Calculated properties

| Compound | Case | Functional | Remark | Bader charge of Cd (at the start of migration) [e] | Net spin moment (at the start of migration) [μB] | Distance from Cd to its nearest atom (at the start of migration) [Å] | Strain energy of the glass (at the start of migration) [eV] |
|---|---|---|---|---|---|---|---|
| additional cadmium atom in the amorphous SiO₂ matrix | q = 0, cell-to-cell mean | DFT-r2SCAN | a learned potential made the glass | 0.10 | 0 | 3.40 | 0.01 |